- In7Cd15HgCu8BS32 (P1): r²SCAN computed dE_g/d ln V -2.97 eV, band gap pressure coefficient 45.3 meV per GPa
- Mo2O3 (R-3c): r²SCAN+U computed dE_g/d ln V 2.81 eV, band gap pressure coefficient -14.4 meV per GPa, magnetic moment increase Δμ/μ under 1% tensile volumetric strain 0.57 %
- IrOsSiP7 (Pc): r²SCAN computed dE_g/d ln V -0.08 eV, band gap pressure coefficient 0.5 meV per GPa, computed dE_g^dir/d ln V -0.66 eV
- CuCd2InS4 (I-42m): r²SCAN computed dE_g/d ln V -3.26 eV, band gap pressure coefficient 49.2 meV per GPa, computed dE_g^dir/d ln V -3.26 eV
- AlGaRe2Si2 (P4mm): r²SCAN computed dE_g/d ln V 0.72 eV, band gap pressure coefficient -3.2 meV per GPa, computed dE_g^dir/d ln V 0.61 eV
- 2H-CuAlO2 (P63/mmc): r²SCAN+U computed dE_g/d ln V -3.57 eV, band gap pressure coefficient 20.0 meV per GPa, computed dE_g^dir/d ln V 0.99 eV